1. trigonal MnSbTe (P3m1, trigonal): r²SCAN+rVV10 minimum Mn–Te interatomic distance 2.69 Å, minimum Mn–Sb interatomic distance 2.71 Å